{"formula": "bismuth chromium molybdenum oxide BiCrMoO6", "sg": "Pna2_1", "xc": "r2SCAN+U", "compression modulus [GPa]": 118}